Q: What does r2SCAN+rVV10 give for Sr2YGaTe5 in #36?
A: The electron effective mass along [100] is 0.14 m₀, the conduction-band effective mass along c is 0.25 m₀ and the electron effective mass along the b axis is 2.2 m₀.

Task: estimate the r2SCAN+U result for Mg30CoMnO32 in #123.
Answer: conduction-band effective mass along c 46 m₀

In experiments on MoS2 (P63/mmc), the electron mass is 0.85 m_e (approximate, electron-doped surface layer, density of order 1e13 cm-2, ARPES).
Q: What does r2SCAN+rVV10 give for MoS2 in #187?
A: The in-plane (ab) electron effective mass is 0.62 m₀ and the conduction-band effective mass along c is 1.2 m₀.

Task: estimate the r2SCAN+rVV10 result for C4H10O3S in #14.
Answer: CB effective mass m_e* at 8° from the a* direction 1.0 m₀, electron effective mass along the b axis 2.8 m₀ and effective mass of electrons at an angle of 8° to the crystallographic c axis 3.1 m₀

Q: What does r2SCAN meta-GGA give for PbZn2(BO3)2 in Pccn?
A: The electron effective mass along [100] is 0.64 m₀, the conduction-band effective mass along c is 0.65 m₀ and the electron effective mass along the b axis is 1.1 m₀.

Q: What does r2SCAN+rVV10 give for Ba3Te2S in #164?
A: The in-plane (ab) electron effective mass is 0.40 m₀ and the conduction-band effective mass along c is 0.42 m₀.

Q: What does r2SCAN meta-GGA give for BaNdGaO4 in #19?
A: The electron effective mass along the b axis is 0.86 m₀, the conduction-band effective mass along c is 0.94 m₀ and the electron effective mass along [100] is 0.98 m₀.

Q: What does r2SCAN+rVV10 give for C18H22N4O4 in #2?
A: The CB effective mass m_e* at 19° from the a* direction is 2.4 m₀, the electron effective mass m_e* (19° off the b-axis) is 7.1 m₀ and the effective mass of electrons at an angle of 5° to the normal of the ab plane is 19 m₀.

Q: What does r2SCAN+rVV10 give for K7US6 in R3?
A: The in-plane (ab) electron effective mass is 6.5 m₀ and the conduction-band effective mass along c is 15 m₀.

Task: estimate the r2SCAN meta-GGA result for MgAl2O4 in #160.
Answer: in-plane (ab) electron effective mass 0.41 m₀ and conduction-band effective mass along c 0.60 m₀

Q: What does r2SCAN+U give for ludwigite-type Ni2CoO2(BO3)?
A: The electron effective mass along the b axis is 0.90 m₀, the electron effective mass along [100] is 5.2 m₀ and the conduction-band effective mass along c is 5.4 m₀.

Task: estimate the r2SCAN+rVV10 result for BaIr2F12 in #2.
Answer: m_e* (19° from [1−10]) 40 m₀

Q: What does r2SCAN meta-GGA give for BaMg2(PO4)2 in #147?
A: The in-plane (ab) electron effective mass is 0.54 m₀ and the conduction-band effective mass along c is 0.56 m₀.

Task: estimate the r2SCAN+rVV10 result for Ba2(ClO2)4·7H2O in #15.
Answer: conduction-band effective mass along c 2.9 m₀, electron effective mass m* parallel to the reciprocal axis a* 24 m₀ and electron effective mass along the b axis 42 m₀

Task: estimate the r2SCAN+rVV10 result for GeTe2 in #43.
Answer: electron effective mass along [100] 0.68 m₀, electron effective mass along the b axis 0.92 m₀ and conduction-band effective mass along c 1.6 m₀

Q: What does r2SCAN+rVV10 give for Tl2TcCl6 in P-3m1?
A: The in-plane (ab) electron effective mass is 2.2 m₀.

Q: What does r2SCAN+rVV10 give for Cs8O3Br2 in #12?
A: The effective mass m_n* for electrons 19° away from the a axis is 0.43 m₀, the electron effective mass along the b axis is 0.45 m₀ and the effective mass of electrons at an angle of 19° to the normal of the ab plane is 0.51 m₀.

Q: What does r2SCAN+rVV10 give for SeO2 in #9?
A: The conduction-band effective mass along c is 1.1 m₀, the electron effective mass along the b axis is 1.4 m₀ and the electron effective mass m* parallel to the reciprocal axis a* is 19 m₀.

Q: What does r2SCAN meta-GGA give for YTa(PO4)2(SO4) in Cc?
A: The conduction-band effective mass along c is 2.4 m₀ and the electron effective mass along the b axis is 6.2 m₀.

Task: estimate the r2SCAN+rVV10 result for C5H5Br3GaN in #14.
Answer: effective mass m_n* for electrons 6° away from the a axis 8.5 m₀, electron effective mass along the b axis 23 m₀ and effective mass of electrons at an angle of 6° to the normal of the ab plane 29 m₀

Task: estimate the r2SCAN meta-GGA result for Zn3AsP in P21/m.
Answer: electron effective mass along the b axis 0.17 m₀, m_e* (13° from [10−1]) 0.18 m₀ and m_e* (9° from [101]) 0.25 m₀

Q: What does r2SCAN meta-GGA give for Sr2NdCu2NbO8 in I4/mcm?
A: The in-plane (ab) electron effective mass is 0.73 m₀ and the conduction-band effective mass along c is 7.4 m₀.

Q: What does r2SCAN+U give for Ba3CaMo2O9 in #5?
A: The electron effective mass along the b axis is 0.75 m₀ and the m_e* (18° from [101]) is 5.4 m₀.

Task: estimate the r2SCAN+rVV10 result for Ag3TaF8 in #21.
Answer: electron effective mass along the b axis 0.64 m₀, electron effective mass along [100] 0.88 m₀ and conduction-band effective mass along c 1.1 m₀